compound & case & method & remark & result \\
\hline
gaseous ZrF & name: zirconium monofluoride & r²SCAN-D4//ωB97X-D3(BJ) & not checked against measurements; a ground state's spin is unsure & adiabatic ionisation potential (AIP) 6.65 eV; VEA 0.79 eV; adiabatic electron affinity E$_{ea}$ 0.85 eV \\
gaseous C2F5COF & name: pentafluoropropionyl fluoride & r²SCAN-D4//ωB97X-D3(BJ) & - & adiabatic ionisation potential (AIP) 11.56 eV \\
gaseous (CH3)2CHNC(CH3)NH & - & ωB97M-V//ωB97X-D3(BJ) & not checked against measurements & AIE (cation rearranges) 5.63 eV \\
gaseous RuO2 & name: ruthenium dioxide & B2GP-PLYP-D3(BJ)//ωB97X-D3(BJ) & not checked against measurements & adiabatic ionisation potential (AIP) 10.09 eV; VEA 1.95 eV; adiabatic electron affinity E$_{ea}$ 2.12 eV; E(neutral) − E(anion) at the anion's equilibrium geometry 2.03 eV \\
gaseous CH3SS & - & ωB97M-V//ωB97X-D3(BJ) & not checked against measurements & adiabatic ionisation potential (AIP) 8.59 eV \\
gaseous CuFCl & name: chlorofluorocopper & PBE0-D3(BJ)//ωB97X-D3(BJ) & not checked against measurements; a ground state's spin is unsure & adiabatic ionisation potential (AIP) 11.56 eV \\
gaseous Ni(CO)4 & name: tetracarbonylnickel & ωB97M-V//ωB97X-D3(BJ) & unsure, as CCSD(T) disagrees; the double hybrid and the other functionals disagree; may be wrong, to judge by measurements & adiabatic ionisation potential (AIP) 7.74 eV \\
gaseous CH2OH & name: hydroxymethyl radical & CCSD(T)//ωB97X-D3(BJ) & - & adiabatic ionisation potential (AIP) 7.51 eV \\
gaseous Ga(OtBu) & name: (tert-butoxo)gallium & ωB97M-V//ωB97X-D3(BJ) & not checked against measurements & adiabatic ionisation potential (AIP) 8.78 eV \\
gaseous (CH3)2NCHCH2CH3 & - & ωB97M-V//ωB97X-D3(BJ) & not checked against measurements & adiabatic ionisation potential (AIP) 5.02 eV \\
gaseous Mo(CO)5(CNMe) & name: pentacarbonyl(methyl isocyanide)molybdenum & PBE0-D3(BJ)//ωB97X-D3(BJ) & not checked against measurements & adiabatic ionisation potential (AIP) 7.60 eV \\
gaseous RuS3 & name: ruthenium trisulfide & B2GP-PLYP-D3(BJ)//ωB97X-D3(BJ) & not checked against measurements; the double hybrid and the other functionals disagree & AIE (cation rearranges) 9.33 eV \\
gaseous SiCl3(PMe3) & name: trichloro(trimethylphosphine)silicon & ωB97M-V//ωB97X-D3(BJ) & not checked against measurements & adiabatic ionisation potential (AIP) 4.78 eV \\
gaseous SiCl2I & name: dichloroiodosilyl radical & B2GP-PLYP-D3(BJ)//ωB97X-D3(BJ) & - & adiabatic ionisation potential (AIP) 7.57 eV \\